Simulation summary

Within GGA-PBEsol, Ca3Cd2Cu2As4 (No. 164) is found to have a volume of 21.0 Å³ per atom.
Within r²SCAN, Ca2LaNbO6 (No. 148) is found to have a mean electron effective mass of 1.05 electron masses.
Within GGA-PBEsol, Zr8AgAuGa2 (No. 89) is found to have a density of states within about 0.4 eV of the Fermi level of 1.144 states/eV per atom and an energy of mixing from Zr4AgGa and Zr4AuGa in the I422 structure of 1.007 meV/atom.
TiSi4TaC6 (No. 156) (-1.2% biaxial strain in the (10-10) plane) was studied in LDA (remark: doubtful: the average over energy may be far from the value at the Fermi level itself, and can even change the other way), where its density of states within about 0.4 eV of the Fermi level equals 0.174 states/eV per atom.
TaVNi6 (No. 65) (+3% uniaxial strain along [100], other dimensions held) was studied in GGA-PBEsol, where its lowest optical phonon at the zone centre (negative if imaginary) equals 107.0 cm⁻¹.
baddeleyite-type HfO2 (+1% uniaxial strain along [001]) was studied in r²SCAN, where its lowest optical phonon at the zone centre (negative if imaginary) equals 108.4 cm⁻¹, its mean lattice thermal conductivity at 300 K equals 11.91 W/(m K) and its mean lattice thermal conductivity at 300 K with a single isotope of each element equals 11.95 W/(m K). In the lab, unstrained HfO2 (monoclinic, P21/c) shows a thermal conductivity of 1.67 W/(m K) (311 K).
Within GGA-PBEsol, Fr2AsOF5 (No. 107) is found to have a formation energy of -2.35 eV per atom.
Within HSE, Zr2AgIn (No. 123) is found to have a lowest optical phonon at the zone centre (negative if imaginary) of 94.27 cm⁻¹.
Ru4Al3In9 (P1) was studied in GGA-PBEsol, where its volume equals 20.6 Å³ per atom.
Ga3Al4As7 (I-4m2) was studied in GGA-PBEsol, where its elastic constant C13 equals 52.21 GPa, its elastic constant C33 equals 108.3 GPa, its elastic constant C44 equals 52.52 GPa, its Poisson's ratio (Hill average) equals 0.258, its Vickers hardness (empirical estimate) equals 6.191 GPa and its longitudinal speed of sound in a polycrystal equals 5.354 km/s.
Within HSE, InAu2ZnAl (No. 156) (remark: without LO-TO splitting) is found to have a highest zone-center phonon frequency of 262 cm⁻¹.
Y6Zn3AlGa2 (No. 71) (+3.6% uniaxial strain along [001]) was studied in PET-OMat-S (machine-learned potential), where its energy relative to the unstrained cell equals 8.298 meV/atom and its uniaxial stress, positive in tension equals 3.192 GPa.
ordered Si1.5Ge0.5C3 (No. 8) (+0.75% biaxial strain in the (100) plane) was studied in OFR2, where its energy relative to the unstrained cell equals 1.424 meV/atom and its mean in-plane stress, positive in tension equals 3.461 GPa.
BaBe2As2 (I4/mmm) (on the lattice of BaBe2P2) was studied in GGA-PBEsol, where its calculated band gap equals 0.00 eV.
Within GGA-PBEsol, CoHgC4N4Se3S (No. 1) is found to have a bulk modulus of 7 GPa.
Within r²SCAN+SOC, CsAu2F3 (No. 71) is found to have a volume of 21.0 Å³ per atom.